First-principles data

compound & symmetry & system & experimental value & method & remark & result \\
\hline
VZr4N4 & I4/m, No. 87 & - & - & r2SCAN & - & lattice constant a 7.013 Å; lattice constant c 4.608 Å; density 6.915 g/cm³; mean distance to the nearest neighbour 2.172 Å; shortest distance between two atoms 2.158 Å \\
CuMgO2 & P4/mmm, No. 123 & - & - & r2SCAN-L & - & volume 9.3 Å³/atom \\
Ru8V5TaSc2 & I4/mmm, No. 139 & - & - & PBEsol & - & volume 14.0 Å³/atom \\
PtRh & I41/amd, No. 141 & (110) surface, 8.2 Å film & - & r2SCAN+SOC & - & work function 4.91 eV \\
VMgO3 & Cmcm, No. 63 & Cd_V defect, 1 in 8 & - & r2SCAN & - & substitution energy 5.14 eV \\
MoSc2CaO6 & R3, No. 146 & neutral Sc_Mo defect, 40-atom cell & - & LDA & - & net spin moment of the cell 5 μB; largest spin moment on one atom 1.190 μB \\
Al2Co2Ti & - & (100)-oriented film, about 11 Å thick, with Ru for the outermost Al & - & EV93 & - & density of states within about 0.2 eV of the Fermi level 0.864 states/eV per atom; spin polarisation near the Fermi level -10.83 %; largest spin moment on one atom 1.473 μB \\
CuNb2CS2 & P3m1, No. 156 & (11-20) surface, 5.0 Å film & - & PBEsol+DMFT & - & largest lasting moment of a d shell in the paramagnet 0.114 μB; largest instantaneous moment of a d shell 1.658 μB; mass enhancement of the quasiparticles 1.068 \\
Na5CsAs2 & P3m1, No. 156 & - & - & HSE06 & - & onset of strong absorption (10 per μm) 1.814 eV; reflectance at 589 nm 28.89 %; refractive index at 589 nm 3.086; extinction coefficient at 589 nm 0.814; refractive index at 193 nm 0.856; extinction coefficient at 193 nm 1.379 \\
Al4Ga3ZnLa2 & P-4m2, No. 115 & Hg_Ga defect (5-fold site), 1 in 12 & - & HSE06 & - & substitution energy -0.04 eV \\
SnCu2Te3 & Cc, No. 9 & - & SnCu2Te3 (phase not stated): formation enthalpy = -118.7 kJ/mol (298 K, EMF) & LDA & doubtful: it includes the strain energy of another functional's geometry & formation energy 0.04 eV/atom \\
Cu8Ti & I4/mmm, No. 139 & - & - & PET-OMAD-S (machine-learned potential) & - & shear modulus (Hill average) 47.60 GPa; Young's modulus (Hill average) 129.3 GPa; elastic constant C11 238.2 GPa; elastic constant C12 74.07 GPa; elastic constant C13 142.5 GPa; elastic constant C33 177.8 GPa \\
Nb4N5 & I4/m, No. 87 & - & - & r2SCAN & - & density of states within about 0.4 eV of the Fermi level 0.221 states/eV per atom \\
Mo4TaS6Se4 & Cm, No. 8 & P_Se defect (site 2 of 4), 1 in 8 & - & HSE06+D3(BJ) & - & density of states within about 0.4 eV of the Fermi level 0.192 states/eV per atom \\
Sn2Pd3S2 & I213, No. 199 & Sb_Sn defect, 1 in 8 & - & GAM & - & substitution energy 0.30 eV \\
Pb3SSeTe & C2/m & (110) surface, 12.4 Å film & - & HSE06 & - & calculated band gap 1.46 eV \\
PtSSe & C2/m, No. 12 & free-standing 2D crystal, 4 layers & - & r2SCAN+D3(BJ) & - & electron affinity 4.83 eV \\
TiMg2SiN4 & Pmn21, No. 31 & - & - & HSE06 & - & formation energy -1.31 eV/atom \\
SnGeTe2 & Cm, No. 8 & (010) surface, 6.4 Å film & - & r2SCAN & - & surface energy 0.34 J/m2 \\
FrTe & Pbam, No. 55 & Sb_Te defect, 1 in 16 & - & HSE06 & - & substitution energy 1.47 eV \\
Pd2PtGe4 & R-3m, No. 166 & (10-11) surface, 13.5 Å film & - & r2SCAN & - & surface energy 0.81 J/m2 \\
Cu3AgRu2 & Amm2, No. 38 & (110) surface, 4.4 Å film & - & r2SCAN+SOC & - & calculated band gap 0.00 eV \\
Ba2LaAu & P4mm & - & - & r2SCAN+rVV10 & - & calculated band gap 0.00 eV \\
SnAlCuSe4 & Imma, No. 74 & neutral Sn_Cu defect, 28-atom cell, from the pure elements & - & r2SCAN+rVV10 & - & formation energy 1.79 eV \\